gas-phase reaction TeHCl → Te + HCl; transition-state theory on PBE0-D3(BJ) (remark: not checked against measurements; the products need a change of spin); log10 of the high-pressure rate constant in s⁻¹ (200 °C) -4.1; log10 of the high-pressure rate constant in s⁻¹ (300 °C) -1.1; log10 of the high-pressure rate constant in s⁻¹ (400 °C) 1.1
interstitial O in amorphous In-Ga oxide (In:Ga = 3:1), at a site where it rests at charge 0 as a peroxide ion, with O bonded to In at 2.12 Å, In at 2.13 Å, In at 2.63 Å, and O bonded to In at 2.16 Å, In at 2.41 Å, In at 2.54 Å; HSE06 hybrid DFT (remark: a learned potential made the glass; not checked against measurements, and a related check on crystals missed; the RPA puts such levels lower in energy; one site in one model); transition level below conduction band (0/-2) 0.51 eV
Al2O3 (amorphous, 7.2 surface F per nm²), C atom (bonded to 3 H and C; one of 2 alike) of intact adsorbed iPrOH, surface coverage 0.90 nm⁻²; r2SCAN on r2SCAN+rVV10 geometries (remark: one small patch, and a learned potential made the glass; the surface is metastable, as it has a lower form); Bader charge of C (ground state) 0.03 e; Bader charge of C (with the core hole, counting its charge) -1.11 e; adsorbate's gain of Bader electrons with the core hole (which overstates the charge transfer) 0.06
amorphous 10:1:1 indium-gallium-zinc oxide, O atom (bonded to 2 In and 1 Ga; 3.28 Å from the defect) at an O vacancy (charge 0; the missing O was bonded to 3 In; nearest metals In at 1.8 Å, In at 1.8 Å, In at 3.0 Å, In at 3.2 Å and In at 3.5 Å); r2SCAN meta-GGA (remark: such values missed their lab check; a learned potential made the glass); quadrupole coupling C_Q of ¹⁷O 4.82 MHz; field-gradient asymmetry η 0.60
C (Fd-3m), N on C's site next to interstitial H, charge 0, C3v symmetry, local vibrational mode: the highest of 2, mainly a stretch of C-H; PBEsol at r2SCAN's lattice; harmonic wavenumber 3263 cm-1
dissociation of gaseous GeCl3I⁺ into GeCl3 and I⁺; ωB97M-V//ωB97X-D3(BJ) (remark: not checked against measurements); dissociation energy at 0 K 2.92 eV
gas-phase dissociative ionization e⁻ + WCp(CO)2(NO) → WCp(CO)2⁺ + NO + 2 e⁻; ωB97M-V//ωB97X-D3(BJ) (remark: not checked against measurements; far from the other functionals; a ground state's spin is unsure); thermochemical threshold energy at 0 K 10.55 eV
elementary step SiCl3OC(CH3)(CHC(CH3)(O))* → SiCl2OC(CH3)(CHC(CH3)(O))* + Cl* over the Co/Si-terminated CoSi(100) slab; RPBE//rev-vdW-DF2 (remark: a lower, chelated state may have been missed); activation barrier from the adsorbed reactant 0.69 eV
a-HfO2 with an OH site density of 6.7 sites/nm², reaction O-H* + Hf(MeCp)2Me2 → O-Hf(MeCp)Me2* + MeCpH (Hf(MeCp)2Me2 = dimethylbis(methylcyclopentadienyl)hafnium), 1.19 nm² surface unit cell; optB88-vdW//r2SCAN+rVV10 (remark: r2SCAN+rVV10 missed its lab check on barriers; a lower path may exist; crowded by its periodic images; one patch of a glass that a learned potential made); activation barrier (from the adsorbed state) 1.32 eV; transition-state energy (relative to the separated reactants) -0.21 eV
tetragonal (P42/nmc) ZrO2, clamped to the polar phase's (011) plane at -2% biaxial strain, in its own lowest orientation; r2SCAN+rVV10; mean Born effective charge of Zr 5.47 e; mean Born effective charge of O -2.74 e
beta-Si3N4, vacancy-phosphorus pair (V_{Si}–P_{Si}), ground-state configuration in each charge state; HSE06 hybrid DFT (remark: not checked against measurements); lowest principal value of the elastic dipole (positive if it expands the crystal) (charge -3, Fermi level at the valence band top) -4.6 eV; middle principal value of the elastic dipole (positive if it expands the crystal) (charge -3, Fermi level at the valence band top) 5.9 eV; highest principal value of the elastic dipole (positive if it expands the crystal) (charge -3, Fermi level at the valence band top) 14.4 eV
gaseous BiPh3⁺, doublet, cation of: triphenylbismuth; ωB97X-D3(BJ); Bi-C distance (center to ligand) 2.171 Å; C-Bi-C angle 107 degrees